Calculated properties

- monoclinic Ag1 Cu6 Rh3 [Pm]: PET-OMat-S (machine-learned potential) volume 13.3 Å³ per atom
- tetragonal B3 N2 P1 [I-4m2], at 10 GPa: PET-OMat-S (machine-learned potential) volume 7.4 Å³ per atom
- Hf3ZrCN3 [Immm]: r2SCAN+SOC density of states within about 0.2 eV of the Fermi level 0.247 states/eV per atom
- tetragonal Ag1 Au1 In2 [P4/mmm], at 10 GPa: GGA-PBEsol (remark: without LO-TO splitting) top optical phonon 199 cm⁻¹
- monoclinic scandium orthoniobate [C2/m]: r2SCAN+D3(BJ)-ATM mean electron mass 1.03 electron masses
- tetragonal H6 Mg2 Sr1 [P4/mmm], at 4 GPa: N12 (remark: without LO-TO splitting) top optical phonon 1962 cm⁻¹
- Fe5NiGa2 [I4/mmm]: CHGNet 0.3.0 (machine-learned potential) lowest optical phonon at the zone centre (negative if imaginary) -79.29 cm⁻¹
- monoclinic Ag1 Li1 O4 Rb2 Th1 [Cm]: GGA-PBEsol lowest optical phonon at the zone centre (negative if imaginary) 57.87 cm⁻¹
- trigonal ordered K0.5Na0.5CuTe [P-3m1]: HLE17 computed band gap 1.53 eV
- RaMg2TeS2 [Immm]: r²SCAN lowest optical phonon at the zone centre (negative if imaginary) -34.80 cm⁻¹, mean electronic relative permittivity 5.122, long-wavelength refractive index (mean over directions) 2.263
- rhombohedral Al1 Nb2 V3 [R-3m], under biaxial strain of +2.4% in the (11-20) plane: r²SCAN volume 15.5 Å³ per atom
- tetragonal ordered LuSc0.5In0.5N2 [P4/mmm]: PET-MAD-S 1.6 (machine-learned potential) elastic constant C44 145.2 GPa, Poisson's ratio (Hill average) 0.187, longitudinal speed of sound in a polycrystal 6.259 km/s, transverse speed of sound in a polycrystal 3.884 km/s, elastic Debye temperature 547.9 K